{"compound": "mercury arsenide (HgAs2)", "space_group": "Pna2_1, orthorhombic", "method": "PBEsol", "Θ_D (elastic) [K]": 186.4}
{"compound": "ZrTi2Nb6", "space_group": "C2/m", "method": "r2SCAN", "Θ_D (elastic) [K]": 238.6}
{"compound": "praseodymium zirconium oxide (Pr2ZrO2)", "space_group": "I4/mmm, tetragonal", "method": "PBEsol", "Θ_D (elastic) [K]": 234.7}
{"compound": "HfTi2PdNi3P4", "space_group": "Pm, monoclinic", "system": "at the lattice parameters of HfTi2PdNi3As4", "method": "r2SCAN", "Θ_D (elastic) [K]": 406.4}
{"compound": "TiSe", "space_group": "P-6m2", "method": "GFN1-xTB (tight binding)", "Θ_D (elastic) [K]": 292.6}
{"compound": "ordered MgSe0.25S0.25Te0.5", "space_group": "Aem2, orthorhombic", "method": "r2SCAN", "Θ_D (elastic) [K]": 242.2}
{"compound": "intermetallic TaW5Nb", "space_group": "Fmm2, orthorhombic", "method": "PBEsol", "Θ_D (elastic) [K]": 352.2}
{"compound": "W2B3", "space_group": "Cmcm", "method": "r2SCAN", "Θ_D (elastic) [K]": 539.4}
{"compound": "CsKZn2As2", "space_group": "P-3m1", "method": "r2SCAN", "Θ_D (elastic) [K]": 256.1}
{"compound": "SrCa3Rh2Ag2N2", "space_group": "Fmmm", "method": "r2SCAN", "Θ_D (elastic) [K]": 330.9}
{"compound": "La6Bi3PSe2", "space_group": "C2/m, monoclinic", "method": "r2SCAN", "Θ_D (elastic) [K]": 229.3}
{"compound": "ZnPb2S2Se", "space_group": "C2", "method": "vdW-DF2", "Θ_D (elastic) [K]": 167.7}
{"compound": "C3Si7", "space_group": "Cm, monoclinic", "method": "PET-OMat-S (machine-learned potential)", "Θ_D (elastic) [K]": 785.7}
{"compound": "cesium gold mercury sulfide (CsAuHgS2)", "space_group": "Cmme, orthorhombic", "method": "r2SCAN", "Θ_D (elastic) [K]": 98.66}
{"compound": "intermetallic Li7In", "space_group": "P-1, triclinic", "method": "LDA", "Θ_D (elastic) [K]": 312.7}
{"compound": "Hg2Zn5S7", "space_group": "R3m", "method": "r2SCAN", "Θ_D (elastic) [K]": 269.0}
{"compound": "intermetallic V4CrMo", "space_group": "Cmmm, orthorhombic", "method": "r2SCAN", "Θ_D (elastic) [K]": 390.5}
{"compound": "GaAlBAs3", "space_group": "Cm, monoclinic", "method": "SevenNet-0 (machine-learned potential)", "Θ_D (elastic) [K]": 316.5}
{"compound": "LiAg2PS4", "space_group": "I-42m, tetragonal", "method": "PBEsol", "Θ_D (elastic) [K]": 236.7}
{"compound": "yttrium cobalt germanide (YCoGe2)", "space_group": "Cmcm, orthorhombic", "method": "HSE06", "Θ_D (elastic) [K]": 345.7}
{"compound": "moissanite-6H (SiC)", "method": "HSE06", "Θ_D (elastic) [K]": 1187, "experiment": "Debye temperature = 1200 K (6H, 300 K)"}
{"compound": "NiO2F", "space_group": "C222_1, orthorhombic", "method": "r2SCAN", "Θ_D (elastic) [K]": 515.8}
{"compound": "magnesium copper aluminum telluride (Mg2CuAlTe4)", "space_group": "I-42m, tetragonal", "method": "PBEsol", "Θ_D (elastic) [K]": 203.8}
{"compound": "Ga6N2P3As", "space_group": "P3m1, trigonal", "method": "r2SCAN", "Θ_D (elastic) [K]": 433.6}